[DFT-HSE06] AlGa4N2As3 in R3m, at a pressure of 15 GPa: theoretical band gap = 0.00 eV